DFT results

1. α-quartz O$_{2}$Si, zirconium-aluminum pair (Zr$_\text{Si}$–Al$_\text{Si}$), net spin 2 μB at charge +1 and 1 μB at charge 0, in a metastable form at charge +1: HSE (remark: the same atoms are lower as another defect; such values missed their lab check) effective phonon energy ħΩ in charge state +1, along the +1/0 configuration coordinate 24 meV, structural relaxation energy of the q = 0 state from the atomic positions of the q = +1 state 1.29 eV, S$_{HR}$ in charge state 0, from the geometry of charge state +1 39, effective phonon energy ħΩ in charge state 0, along the +1/0 configuration coordinate 26 meV, FWHM at 0 K of the luminescence from electron capture by a centre of charge +1 0.61 eV